{"compound": "MoSi2 (molybdenum disilicide)", "space_group": "I4/mmm", "system": "Mo_Si-V_Si pair", "method": "DFT (PBEsol)", "remark": "not checked against measurements; uses lower magnetic states in which it wasn't relaxed; may not be converged with the cell's size", "E_b (energy cost of separating the pair) for Si vacancy and Mo on Si's site [eV]": 1.89}